Computed values

According to PBEsol, tetragonal ScGa2AlN4 in P-42m has a heat of formation of -1.06 eV atom⁻¹.
At the PBE level, orthorhombic TiWCu2 in Pmm2 shows a mean density of states in a window of roughly ±0.2 eV centred on EF of 0.806 states/eV per atom and a mean Fermi velocity ⟨vF⟩ of 3.733 10⁵ m/s.
At the PBEsol level, orthorhombic Ga3Al3P4As2 in Pmm2 shows a cell volume per atom of 21.1 A^3/atom.
According to HSE06+D3(BJ), tetragonal ZnSe (zinc monoselenide) in P4/nmm (biaxial ε∥ = +3%, (001) plane) has a theoretical smallest direct gap of 2.129 eV. Experiment gives unstrained ZnSe (F-43m) a band gap of 2.7 eV (bulk).
According to PBE, PbMgS2 in R3m has a mh* (harmonic average over directions) of 0.687 m0.
According to r2SCAN, YInN2 in P3m1 has an electron band mass of 0.14 m0.
According to PBEsol, orthorhombic CoNi2Si6 in Immm (uniaxial strain ε = +2% along [010]) has a theoretical band gap Eg of 0.00 eV.
At the r2SCAN level, hexagonal HfMn6Ge6 in P6/mmm shows a theoretical band gap Eg of 0.00 eV.